First-principles data

With r2SCAN meta-GGA, we obtain for Sr2NiIrIn4 [Amm2] a mean Bader charge on strontium atoms of 1.34 e, a mean Bader charge on nickel atoms of -0.78 e, a mean Bader charge on iridium atoms of -1.51 e and a mean Bader charge on indium atoms of -0.10 e.